Calculated properties

formula  symmetry  system  theory  remark  transition level (3+/5+) above E$_v$ [eV]  transition level (3+/5+) below E$_c$ [eV]  transition level (+/3+) above E$_v$ [eV]  transition level (+/3+) below E$_c$ [eV]
ZnInGaO4  R3m  P on O's site, on the 3a site with 3 Ga neighbours at a mean 1.91 Å  r2SCAN with HSE06 band edges  a lower state may be missing; an unsure finite-size correction; the host's gap may be too narrow; the carriers probably lie mostly on the host's atoms; this method missed its lab check  1.76  1.27  1.90  1.12